DFT results

* [Ce(H$_{2}$PO$_{4}$)(H$_{2}$O)$_{8}$]3+ cation in aqueous media, tricapped trigonal prismatic, singlet, ligand bound by 1 phosphoryl O, protonated at phosphoryl O ×2; ligand, in any protonation state: phosphate: ωB97M-V/SMD//B3LYP-D4 with no outer waters Wiberg bond order from Ce to the ligand's phosphoryl O 0.88, minimum Ce–water Wiberg bond order 0.38, highest Wiberg bond index (WBI) between Ce and a coordinated water molecule 0.46